First-principles data

FeF2, (001)-oriented film, about 10 Å thick, with bromine in place of the outermost fluorine by DFT-PBEsol → ⟨dNN⟩ 2.086 Å, z_max − z_min of the atomic positions 9.889 Å, nearest-neighbour distance from a substitution site to the rest of the slab 2.424 Å